PBEsol predicts that orthorhombic SnSi2Ge3 in Imm2, #44 (-1.2% biaxial strain in the (001) plane) has a volume of 23.0 Å³ per atom. PBEsol predicts that monoclinic CoPdSi2 in P2_1, #4 (+1% biaxial strain in the (100) plane) has a volume of 12.3 Å³ per atom. PBEsol gives monoclinic CrFeB8 in P2/m, #10 a volume of 7.2 Å³ per atom. r²SCAN predicts that tetragonal Ru4HfTaSi4 in P4/mmm, #123 has a volume of 15.1 Å³ per atom.